DFT results

HSE06 on r2SCAN geometries run on amorphous InGaZnO4 of low density (5.53 g/cm³), Ga atom (bonded to 4 O at 1.78 to 1.88 Å), defect-free, quenched sample 3 (remark: such values missed their lab check; a learned potential made the glass; the sign means little, as η is near 1) finished: ⁷¹Ga quadrupole coupling constant (C_Q) = 24.1 MHz
LAK on r2SCAN geometries run on am-Ga2O3, Ga atom (bonded to 5 O; 3.93 Å from the defect) at an O vacancy holding one H (charge +1; as H on metal; the missing O was bonded to 3 Ga; nearest metals Ga at 1.7 Å, Ga at 1.9 Å, Ga at 2.5 Å, Ga at 3.1 Å and Ga at 3.5 Å) (remark: such values missed their lab check; a learned potential made the glass) finished: ⁷¹Ga quadrupole coupling constant (C_Q) = -12.5 MHz
DFT (r2SCAN) run on amorphous ternary oxide containing gallium and zinc in a mole ratio of 5 to 1, Ga atom (with a share of the trapped electrons; neighbours O at 1.94, 2.00 and 2.02 Å; nearest metal Zn at 2.40 Å; 3.71 Å from the defect) at interstitial H (charge -1; as a hydroxyl; nearest metals Ga at 2.4 Å, Ga at 2.6 Å, Ga at 2.6 Å, Ga at 2.8 Å and Zn at 2.8 Å) (remark: such values missed their lab check; a learned potential made the glass; it may ionize in a larger cell; metals trap two of the electrons, and in HSE06 such forms are almost never as stable as charge +1; includes a lasting rearrangement of the glass) finished: ⁷¹Ga quadrupole coupling constant (C_Q) = 38.2 MHz, electric field gradient asymmetry parameter = 0.21